Calculated properties

orthorhombic dicobalt silicide (Pnma), site-exchange disorder, S = 0.51, where S = 1 is full order and S = 0 a random alloy, magnetic moments started ferromagnetic; r2SCAN on PBEsol geometries (remark: any ferromagnetism of this host is weak, and may not be real; a cell changed shape, which a film might not allow; this functional tends to overestimate metals' moments); mean absolute local magnetic moment: 0.69 μB; largest absolute magnetic moment on any atom: 1.94 μB